Calculated properties

Crystal	System	Method	Remark	Result
Si(100)-(2×1), with one H on each dimer atom	etch step (*Ge)(*Si)(*SiH)SiF + HF(g) → (*Si)(*SiH)SiF2 + *GeH (HF breaking the Si-Ge back bond; Ge in place of one of the site's Si neighbours), 1.18 nm² cell	transition-state theory on r²SCAN+rVV10	this method missed its lab check on barriers	log10 of the rate per vacant site in s⁻¹ for barrier crossing from the gas phase, 1 Torr and 25 °C -14.6; log10 of the rate per vacant site in s⁻¹ for barrier crossing from the gas phase, 1 Torr and 250 °C -7.1; log10 of the rate per vacant site in s⁻¹ for barrier crossing from the gas phase, 1 Torr and 600 °C -2.9; log10 of the unimolecular rate constant in s⁻¹ at 25 °C, adsorbed state to transition state -10.8; log10 of the unimolecular rate constant in s⁻¹ at 250 °C, adsorbed state to transition state -0.9; log10 of the unimolecular rate constant in s⁻¹ at 600 °C, adsorbed state to transition state 4.3
amorphous SiO2 surface bearing 4.1 OH per square nanometer	etch step (*O)SiCl3 + HF(g) → *OH + SiCl3F(g) (HF breaking the last Si-O back bond; once the site has reacted with 2 HCl), at the Si atom initially bonded to one O (1.61 Å) and three Cl (2.01, 2.03, 2.04 Å), 1.61 Å bond cleaved, 1.45 nm² surface cell	transition-state theory on rev-vdW-DF2//r²SCAN+rVV10	r2SCAN+rVV10 missed its lab check on barriers; one patch of a glass that a learned potential made; one site of one small amorphous model; the surface is metastable, as it has a lower form	base-10 logarithm of the reaction rate in s⁻¹ per unoccupied site, starting from the gaseous reactant at 1 Torr and 25 °C -9.5; base-10 logarithm of the reaction rate in s⁻¹ per unoccupied site, starting from the gaseous reactant at 1 Torr and 250 °C -4.5; base-10 logarithm of the reaction rate in s⁻¹ per unoccupied site, starting from the gaseous reactant at 1 Torr and 600 °C -1.7; common logarithm of the rate coefficient in s⁻¹ for crossing the barrier from the adsorbed state at 25 °C -8.7; common logarithm of the rate coefficient in s⁻¹ for crossing the barrier from the adsorbed state at 250 °C 0.3; common logarithm of the rate coefficient in s⁻¹ for crossing the barrier from the adsorbed state at 600 °C 5.1
β-Si3N4(0001) with 6.0 NH2 and 6.0 NH per nm²	reaction N-H* + Si2Cl6 → N-SiCl3* + SiHCl3 (first ligand exchange; SiCl3 = trichlorosilyl), 1.50 nm² cell	transition-state theory on rev-vdW-DF2//r²SCAN+rVV10	r2SCAN+rVV10 missed its lab check on barriers; a higher saddle may lie on the way	log₁₀ of the rate of crossing the barrier from the gas, per free site, in s⁻¹, at p = 1 Torr and T = 100 °C -6.3; log₁₀ of the rate of crossing the barrier from the gas, per free site, in s⁻¹, at p = 1 Torr and T = 200 °C -5.0; log₁₀ of the rate of crossing the barrier from the gas, per free site, in s⁻¹, at p = 1 Torr and T = 300 °C -4.1; log₁₀ of the rate of crossing the barrier from the gas, per free site, in s⁻¹, at p = 1 Torr and T = 400 °C -3.5
chlorine-covered silicon (001) 2×1 surface	reaction SiH2(g) + Cl* → SiH2Cl* (insertion in a surface bond) at a surface Ge atom next to Si, 2.36 nm² surface cell	transition-state theory on ωB97M-V//r²SCAN+rVV10	not checked against measurements; a higher saddle may lie on the way; a lower path may exist; a structure isn't fully relaxed	log₁₀ of the rate of crossing the barrier from the gas, per free site, in s⁻¹, at p = 1 Torr and T = 600 °C 4.2; log₁₀ of the rate of crossing the barrier from the gas, per free site, in s⁻¹, at p = 1 Torr and T = 800 °C 3.8; log₁₀ of the rate of crossing the barrier from the gas, per free site, in s⁻¹, at p = 1 Torr and T = 1000 °C 3.5
clean Si(001)-2×1, with one P atom just under the site	reaction SiH4(g) → SiH3* + H* (dissociative adsorption) at the two atoms of one dimer (bare Si and bare Si), 2.36 nm² cell	transition-state theory on rev-vdW-DF2//r²SCAN+rVV10	r2SCAN+rVV10 missed its lab check on barriers	log₁₀ of the rate of crossing the barrier from the gas, per free site, in s⁻¹, at p = 1 Torr and T = 400 °C 2.0; log₁₀ of the rate of crossing the barrier from the gas, per free site, in s⁻¹, at p = 1 Torr and T = 600 °C 2.2; log₁₀ of the rate of crossing the barrier from the gas, per free site, in s⁻¹, at p = 1 Torr and T = 800 °C 2.4; log₁₀ of the rate of crossing the barrier from the gas, per free site, in s⁻¹, at p = 1 Torr and T = 1000 °C 2.6; log10 of the rate coefficient in s⁻¹ for crossing the barrier out of the adsorbed state at 400 °C 9.7; log10 of the rate coefficient in s⁻¹ for crossing the barrier out of the adsorbed state at 600 °C 10.2
H-covered (0001) surface of 4H-SiC	reaction SiH2Cl2(g) + H* → SiH2Cl* + HCl(g) (exchange with a surface group; the two bonds swap partners) at a surface Si atom, 0.98 nm² surface cell	transition-state theory on ωB97M-V//r²SCAN+rVV10 with a CCSD(T) cluster correction	not checked against measurements	log₁₀ of the rate of crossing the barrier from the gas, per free site, in s⁻¹, at p = 1 Torr and T = 1100 °C -9.2; log₁₀ of the rate of crossing the barrier from the gas, per free site, in s⁻¹, at p = 1 Torr and T = 1350 °C -7.4; log₁₀ of the rate of crossing the barrier from the gas, per free site, in s⁻¹, at p = 1 Torr and T = 1600 °C -6.0